Q: What does r²SCAN+rVV10 on rescaled r²SCAN geometries give for F migration by the interstitial mechanism in TiTaN2 (I41/amd) (remark: not checked against measurements; the real crystal is probably full of vacancies, unlike this ideal one)?
A: The activation energy for migration in the (001) plane neglecting zero-point energy is 1.00 eV and the activation energy for migration in the (001) plane including r2SCAN zero-point energy is 1.00 eV.

Q: What does r²SCAN+rVV10 on rescaled r²SCAN geometries give for O migration by the interstitial mechanism in MoP (P-6m2) (remark: not checked against measurements)?
A: The activation energy for migration in the (001) plane neglecting zero-point energy is 2.38 eV and the activation energy for migration in the (001) plane including r2SCAN zero-point energy is 2.37 eV.

Q: What does PBEsol on rescaled r²SCAN geometries give for C hopping between interstitial positions in B2 Ti1 (P6/mmm, hexagonal) (remark: not checked against measurements; one hop wasn't confirmed by a DFT saddle, so a barrier may be higher; reaching this path from the most stable site may cost more)?
A: The activation energy for migration in the (001) plane neglecting zero-point energy is 0.11 eV and the activation energy for migration in the (001) plane including r2SCAN zero-point energy is 0.10 eV.

Task: estimate the PBEsol on rescaled r²SCAN geometries result for C hopping between interstitial positions in Si2 V1 (P6222, hexagonal) (remark: not checked against measurements; reaching this path from the most stable site may cost more; by separate channels that join only at a higher energy).
Answer: activation energy for migration in the (001) plane neglecting zero-point energy 1.07 eV and activation energy for migration in the (001) plane including r2SCAN zero-point energy 1.06 eV

Q: What does PBEsol on rescaled r²SCAN geometries give for O hopping between interstitial positions in N1 Nb2 (P-31m, trigonal) (remark: not checked against measurements)?
A: The activation energy for migration in the (001) plane neglecting zero-point energy is 1.88 eV and the activation energy for migration in the (001) plane including r2SCAN zero-point energy is 1.86 eV.